Calculated properties

1. cubic RhZrLiGe in F-43m: PBEsol c44 99.82 GPa, Poisson's ratio (Voigt–Reuss–Hill average) 0.293, polycrystalline longitudinal sound velocity 5.624 km/s, polycrystalline transverse sound velocity 3.041 km/s, Debye temperature from elastic wave velocities 411.9 K
2. WIr5Al4 in P4/mmm: PET-OMat-S (machine-learned potential) c44 152.0 GPa, Poisson's ratio (Voigt–Reuss–Hill average) 0.270, polycrystalline longitudinal sound velocity 5.358 km/s, polycrystalline transverse sound velocity 3.006 km/s, Debye temperature from elastic wave velocities 413.3 K
3. Mo4HfSiN2 in P-6m2: SevenNet-0 (machine-learned potential) c44 44.65 GPa, Poisson's ratio (Voigt–Reuss–Hill average) 0.371, polycrystalline longitudinal sound velocity 4.624 km/s, polycrystalline transverse sound velocity 2.093 km/s, Debye temperature from elastic wave velocities 293.5 K
4. tetragonal NiFe5Si2 in P-4m2: SevenNet-l3i5 (machine-learned potential) c44 124.6 GPa, Poisson's ratio (Voigt–Reuss–Hill average) 0.407, polycrystalline longitudinal sound velocity 6.022 km/s, polycrystalline transverse sound velocity 2.388 km/s, Debye temperature from elastic wave velocities 362.7 K
5. tetragonal Sn3Ga5 in P4/mmm: PET-OMAD-S (machine-learned potential) c44 12.59 GPa, Poisson's ratio (Voigt–Reuss–Hill average) 0.444, polycrystalline longitudinal sound velocity 2.968 km/s, polycrystalline transverse sound velocity 0.941 km/s, Debye temperature from elastic wave velocities 115.5 K
6. tetragonal Al2Ag4La in I4/mmm: MACE-MPA-0 (machine-learned potential) c44 22.48 GPa, Poisson's ratio (Voigt–Reuss–Hill average) 0.360, polycrystalline longitudinal sound velocity 3.851 km/s, polycrystalline transverse sound velocity 1.798 km/s, Debye temperature from elastic wave velocities 223.3 K
7. trigonal BiInCuCo3 in P3m1: PET-OMat-S (machine-learned potential) c44 19.99 GPa, Poisson's ratio (Voigt–Reuss–Hill average) 0.398, polycrystalline longitudinal sound velocity 3.844 km/s, polycrystalline transverse sound velocity 1.581 km/s, Debye temperature from elastic wave velocities 217.7 K
8. tetragonal CuAg2Co2 in I4mm: PET-OMat-S (machine-learned potential) c44 56.32 GPa, Poisson's ratio (Voigt–Reuss–Hill average) 0.363, polycrystalline longitudinal sound velocity 4.194 km/s, polycrystalline transverse sound velocity 1.945 km/s, Debye temperature from elastic wave velocities 271.4 K
9. tetragonal MgZnSiAl2 in I4mm: PET-OMAD-S (machine-learned potential) c44 13.99 GPa, Poisson's ratio (Voigt–Reuss–Hill average) 0.378, polycrystalline longitudinal sound velocity 5.334 km/s, polycrystalline transverse sound velocity 2.362 km/s, Debye temperature from elastic wave velocities 304.9 K
10. trigonal FeNaCs2I6 in P-3m1: PET-OMat-S (machine-learned potential) c44 0.82 GPa, Poisson's ratio (Voigt–Reuss–Hill average) 0.278, polycrystalline longitudinal sound velocity 1.400 km/s, polycrystalline transverse sound velocity 0.776 km/s, Debye temperature from elastic wave velocities 72.23 K
11. tetragonal Cu3Pt4 in I4/mmm, in the unit cell of Au4Cu3: PET-MAD-S 1.6 (machine-learned potential) (remark: doubtful: it relaxed to a cell whose proportions differ from the given one's by over 8%) c44 59.33 GPa, Poisson's ratio (Voigt–Reuss–Hill average) 0.335, polycrystalline longitudinal sound velocity 3.432 km/s, polycrystalline transverse sound velocity 1.708 km/s, Debye temperature from elastic wave velocities 230.8 K
12. Mg2Zn3SSe4 in R3m: PET-MAD-S 1.6 (machine-learned potential) c44 19.35 GPa, Poisson's ratio (Voigt–Reuss–Hill average) 0.312, polycrystalline longitudinal sound velocity 4.582 km/s, polycrystalline transverse sound velocity 2.396 km/s, Debye temperature from elastic wave velocities 278.9 K
13. rhombohedral silver metaphosphate (AgPO3) in R-3: PET-OMat-S (machine-learned potential) c44 17.16 GPa, Poisson's ratio (Voigt–Reuss–Hill average) 0.323
14. WB2 in R-3m: PET-OMat-S (machine-learned potential) c44 242.9 GPa, Poisson's ratio (Voigt–Reuss–Hill average) 0.210, polycrystalline longitudinal sound velocity 7.151 km/s, polycrystalline transverse sound velocity 4.331 km/s, Debye temperature from elastic wave velocities 671.3 K
15. tetragonal AlCa2LiSe4 in I-4: PET-MAD-S 1.6 (machine-learned potential) c44 16.59 GPa, Poisson's ratio (Voigt–Reuss–Hill average) 0.369, polycrystalline longitudinal sound velocity 3.937 km/s, polycrystalline transverse sound velocity 1.791 km/s, Debye temperature from elastic wave velocities 196.3 K
16. trigonal BiMgNaI6 in P312: SevenNet-l3i5+D3(BJ) (machine-learned potential) c44 6.94 GPa, Poisson's ratio (Voigt–Reuss–Hill average) 0.338, polycrystalline longitudinal sound velocity 2.456 km/s, polycrystalline transverse sound velocity 1.214 km/s, Debye temperature from elastic wave velocities 120.7 K
17. trigonal Pd2LaBaAs2 in P-3m1: PET-OMat-S (machine-learned potential) c44 23.45 GPa, Poisson's ratio (Voigt–Reuss–Hill average) 0.340, polycrystalline longitudinal sound velocity 3.805 km/s, polycrystalline transverse sound velocity 1.872 km/s, Debye temperature from elastic wave velocities 214.6 K
18. Ca2SbH in P4/nmm: PET-OMat-S (machine-learned potential) c44 24.56 GPa, Poisson's ratio (Voigt–Reuss–Hill average) 0.205, polycrystalline longitudinal sound velocity 4.710 km/s, polycrystalline transverse sound velocity 2.869 km/s, Debye temperature from elastic wave velocities 331.4 K
19. Co2IrAl4 in R-3m, on the lattice of Co2NiAl4: MACE-MPA-0 (machine-learned potential) c44 99.79 GPa, Poisson's ratio (Voigt–Reuss–Hill average) 0.284, polycrystalline longitudinal sound velocity 6.864 km/s, polycrystalline transverse sound velocity 3.772 km/s, Debye temperature from elastic wave velocities 533.7 K
20. HfTi3V8N4 in I4mm: PET-OMat-S (machine-learned potential) c44 53.15 GPa, Poisson's ratio (Voigt–Reuss–Hill average) 0.326, polycrystalline longitudinal sound velocity 6.678 km/s, polycrystalline transverse sound velocity 3.392 km/s, Debye temperature from elastic wave velocities 492.7 K
21. rhombohedral BiHgP in R3m: SevenNet-0 (machine-learned potential) (remark: doubtful: it relaxed to a cell whose proportions differ from the given one's by over 8%) c44 1.28 GPa, Poisson's ratio (Voigt–Reuss–Hill average) 0.420, polycrystalline longitudinal sound velocity 1.881 km/s, polycrystalline transverse sound velocity 0.699 km/s, Debye temperature from elastic wave velocities 76.57 K
22. trigonal ZnCd7S6Se2 in P3m1: Stillinger-Weber (force field) c44 36.19 GPa, Poisson's ratio (Voigt–Reuss–Hill average) 0.238, polycrystalline longitudinal sound velocity 4.776 km/s, polycrystalline transverse sound velocity 2.800 km/s, Debye temperature from elastic wave velocities 316.5 K
23. rhombohedral Cd2SeTe in R3m: PET-OMat-S (machine-learned potential) c44 12.33 GPa, Poisson's ratio (Voigt–Reuss–Hill average) 0.336, polycrystalline longitudinal sound velocity 3.256 km/s, polycrystalline transverse sound velocity 1.617 km/s, Debye temperature from elastic wave velocities 168.4 K
24. tetragonal Al5CoTi2 in P4/mmm: PET-OMat-S (machine-learned potential) c44 89.66 GPa, Poisson's ratio (Voigt–Reuss–Hill average) 0.246, polycrystalline longitudinal sound velocity 7.246 km/s, polycrystalline transverse sound velocity 4.208 km/s, Debye temperature from elastic wave velocities 565.1 K
25. tetragonal Rh2Cr in I4/mmm: MACE-MPA-0 (machine-learned potential) c44 129.2 GPa, Poisson's ratio (Voigt–Reuss–Hill average) 0.259, polycrystalline longitudinal sound velocity 5.931 km/s, polycrystalline transverse sound velocity 3.384 km/s, Debye temperature from elastic wave velocities 469.5 K
26. rhombohedral HgPdF6 in R-3: SevenNet-l3i5+D3(BJ) (machine-learned potential) c44 17.16 GPa, Poisson's ratio (Voigt–Reuss–Hill average) 0.352, polycrystalline longitudinal sound velocity 2.809 km/s, polycrystalline transverse sound velocity 1.342 km/s, Debye temperature from elastic wave velocities 185.1 K
27. tetragonal MnTl3Cl5 in I4/mcm: r2SCAN c44 11.88 GPa, largest atomic spin magnetic moment 4.386 μB, Poisson's ratio (Voigt–Reuss–Hill average) 0.311, polycrystalline longitudinal sound velocity 2.412 km/s, polycrystalline transverse sound velocity 1.264 km/s, Debye temperature from elastic wave velocities 137.2 K
28. rhombohedral NbAg3S3Se in R3m: PET-OMat-S (machine-learned potential) c44 16.54 GPa, Poisson's ratio (Voigt–Reuss–Hill average) 0.284, polycrystalline longitudinal sound velocity 3.038 km/s, polycrystalline transverse sound velocity 1.669 km/s, Debye temperature from elastic wave velocities 181.2 K
29. trigonal Cd6SSe3Te2 in P3m1: PET-OMAD-S (machine-learned potential) c44 32.97 GPa, Poisson's ratio (Voigt–Reuss–Hill average) 0.323, polycrystalline longitudinal sound velocity 3.686 km/s, polycrystalline transverse sound velocity 1.887 km/s, Debye temperature from elastic wave velocities 220.1 K
30. SbFeO3 in R3c: CHGNet 0.3.0 (machine-learned potential) (remark: not the ground state) c44 20.89 GPa, Poisson's ratio (Voigt–Reuss–Hill average) 0.345, polycrystalline longitudinal sound velocity 4.113 km/s, polycrystalline transverse sound velocity 1.999 km/s, Debye temperature from elastic wave velocities 285.1 K
31. tetragonal CuNi2Mo in P4/mmm: PET-OMat-S (machine-learned potential) c44 125.7 GPa, Poisson's ratio (Voigt–Reuss–Hill average) 0.315, polycrystalline longitudinal sound velocity 5.589 km/s, polycrystalline transverse sound velocity 2.908 km/s, Debye temperature from elastic wave velocities 420.5 K
32. tetragonal V2La3O7 in I4/mmm: CHGNet 0.3.0 (machine-learned potential) (remark: not the ground state) c44 29.47 GPa, Poisson's ratio (Voigt–Reuss–Hill average) 0.368, polycrystalline longitudinal sound velocity 5.510 km/s, polycrystalline transverse sound velocity 2.521 km/s, Debye temperature from elastic wave velocities 355.1 K